DFT results

According to PBEsol+SOC, a neutral V vacancy in UV2 in Fd-3m (24-atom cell, V-rich) has an E_form of -0.1 eV. According to rVV10, a neutral As vacancy (site 2 of 2) in AsSeS in P1 (36-atom cell, from the pure elements) (remark: doubtful) has an E_form of 1.0 eV. According to r²SCAN+SOC, V_Hf⁰ (5-fold site) in Hf₅Pt₃ in P6₃/mcm (32-atom supercell, Hf-rich conditions) (remark: doubtful: it includes the strain energy of another functional's geometry) has an E_form of 3.6 eV. At the PBEsol level, V_Se⁰ (site 3 of 3) in Ba₂ZnSe₃ in Pnma (48-atom cell, chemical potentials of the pure elements) shows an E_form of 3.5 eV. At the PBEsol level, a neutral Co vacancy (next to 6 Co) in TiNb3Co7Cu in Cm (36-atom cell, from the pure elements) shows an E_form of 2.3 eV. According to HSE06, V_C⁰ in Ti₄C₂PSe in P-6m2 (32-atom cell, chemical potentials of the pure elements) (remark: doubtful: it includes the strain energy of another functional's geometry) has an E_form of 2.7 eV. According to r2SCAN, V_N⁰ (site 1 of 4) in Hf₇ZrN₈ in P-1 (32-atom cell, chemical potentials of the pure elements) has an E_form of 3.3 eV. At the MS-B86bl level, a neutral Al vacancy in Nb2Al in I4/mcm (24-atom cell, Nb-rich) shows an E_form of 2.6 eV. According to HSE06, S_Mg⁰ in Mg₂CrCo₃S₈ in R-3m (28-atom cell, chemical potentials of the pure elements) (remark: not the ground state; doubtful: it includes the strain energy of another functional's geometry) has an E_form of 5.3 eV. At the HSE06 level, V_Sc⁰ in Sc₂MoO₆ in P4₂/mnm (36-atom cell, chemical potentials of the pure elements) (remark: doubtful: it includes the strain energy of another functional's geometry) shows an E_form of 13.7 eV. According to PBEsol, Nᵢ⁰ in Ag₄Cu in C2/m (30-atom supercell, Cu-rich conditions) (remark: doubtful: it relaxed to a cell whose proportions differ from the given one's by over 8%) has an E_form of 2.3 eV. According to PBEsol, v_Ba⁰ (10-fold site) in Ba₃VO₅ in I4/mcm (36-atom cell, chemical potentials of the pure elements) has an E_form of 1.8 eV. According to r2SCAN, Zn_Cu⁰ (site 3 of 3) in AgCu₃Zn₄ in P4/mmm (32-atom cell, chemical potentials of the pure elements) has an E_form of 0.2 eV. According to SevenNet-0 (machine-learned potential), a neutral B-on-Ga antisite in YRu2Ga2B in P4/mmm (24-atom cell, from the pure elements) has an E_form of 0.7 eV. At the r2SCAN level, V_Ni⁰ in sigma-Ni₂P₂O₇ in P2₁/c (44-atom cell, chemical potentials of the pure elements) (remark: not the ground state) shows an E_form of 4.8 eV. At the r²SCAN+SOC level, V_In⁰ (site 2 of 4) in In₂AlAsSb₂ in Pm (24-atom cell, chemical potentials of the pure elements) (remark: doubtful: it includes the strain energy of another functional's geometry) shows an E_form of 2.6 eV. According to r2SCAN, a neutral La interstitial in CaLa3Te4 in P63/mmc (64-atom cell, from the pure elements) (remark: doubtful) has an E_form of 2.3 eV. At the LDA level, V_S⁰ (next to 1 Hg, 1 Mg and 2 Zn) in Mg₂Hg₂ZnS₅ in Cm (30-atom cell, chemical potentials of the pure elements) (remark: doubtful: it includes the strain energy of another functional's geometry) shows an E_form of 2.8 eV. According to r2SCAN, Pt_La⁰ in LaPt₄Zn₂Al in R-3m (32-atom cell, chemical potentials of the pure elements) has an E_form of 4.3 eV. At the r²SCAN-L level, V_Ni⁰ (4-fold site) in TiCoNi₂Si₂ in P2₁/m (24-atom cell, chemical potentials of the pure elements) (remark: doubtful: it includes the strain energy of another functional's geometry) shows an E_form of 1.6 eV. At the LDA level, V_Ir⁰ in Ir₂RhGa₆ in P-3m1 (36-atom cell, chemical potentials of the pure elements) (remark: doubtful: it includes the strain energy of another functional's geometry) shows an E_form of 1.3 eV. According to PBEsol, a neutral C interstitial in LaRhPdSbAs in P4/nmm (30-atom cell, from the pure elements) has an E_form of 3.0 eV. According to HSE06, V_Lu⁰ in LuAuAl in P31m (27-atom cell, chemical potentials of the pure elements) (remark: doubtful: it includes the strain energy of another functional's geometry) has an E_form of 3.4 eV. According to PBEsol, Bᵢ⁰ in Ti₆NO in P-31c (64-atom cell, chemical potentials of the pure elements) has an E_form of -0.7 eV.